Computed values

Ga2S4Sr (I422) by PET-OMat-S (machine-learned potential) → elastic stiffness c44 19.01 GPa, maximum phonon frequency at Γ (simulation cell) 379.6 cm-1, ν_VRH 0.254, polycrystalline longitudinal elastic wave velocity v_l 4.251 km/s, shear sound speed (polycrystalline) 2.440 km/s, θ_D^el 278.5 K
Rh2Sn (Pnma) by HSE12 → computed band gap 0.00 eV
Ga2SnBi2 (I4/mmm) by MACE-MPA-0 (machine-learned potential) → ΔH_f 0.08 eV atom⁻¹
OZn, point defect Ta_Zn, 1 in 18 by HSE06 (remark: doubtful: it includes the strain energy of another functional's geometry) → energy of substitution 1.92 eV
Ge2Ni (Fm-3m) by GAM (remark: doubtful: it includes the strain energy of another functional's geometry) → ΔH_f -0.11 eV atom⁻¹
HfPo (P63/mmc) by r²SCAN → lattice parameter a 3.760 Å, c-axis lattice parameter 8.291 Å; vs measured: a = 4.058, c = 6.717 Å (NiAs type, 298 K)
CrRu5 (Cm), neutral point defect Cr_Ru (site 1 of 5), 36-atom cell, Cr-rich by MACE-MPA-0 (machine-learned potential) → formation energy 0.17 eV
Au5CaLa4 (P4/mmm), (110) surface, 10.4 Å film by r²SCAN → average nearest-neighbor distance 3.068 Å, slab thickness d between the centres of the outermost atoms 8.248 Å, separation of the closest pair of atoms 3.041 Å
GaAl3AsSb3 (P3m1) by HSE06 → computed direct band gap 0.203 eV
CoGe2RuSr (I-4m2), point defect Ir_Co, 1 in 5 by HSE06 → near-Fermi-level density of states (DOS, window half-width ≈ 0.4 eV) 0.316 states/eV per atom
PtSc6Se5 (C2/m) by PET-MAD-S 1.6 (machine-learned potential) → V/N 21.1 Å³/atom
Nb8Ta3 (C2/m), (001) surface, 6.2 Å film by HSE12 → computed band gap 0.00 eV
AlIn4P2Sb3 (C2), (100) surface, 4.9 Å film by PBEsol+D3 → E_vac − E_VBM 4.37 eV
Sc3RuAl3Sn2 (P-62m), W substituting for Sc, 1 in 9 by r²SCAN → lattice parameter a 6.911 Å, c-axis lattice parameter 4.143 Å, mean dopant–neighbour distance over the 11 closest atoms 3.043 Å, volumetric strain based on volume per atom -1.570 %
Al4Ni3Rh (P4/mmm), (110) surface, 4.1 Å film by HSE06 → vacuum work function 4.77 eV
Ni2RhSc3Sn3 (P-62m) by BEEF-vdW (remark: doubtful: it includes the strain energy of another functional's geometry) → ΔH_f -0.67 eV atom⁻¹